Computed values

ZrCuRbS<sub>3</sub>(130) surface (Cmcm, orthorhombic)
functional: r2SCAN
surface energy σ: 0.38 J/m2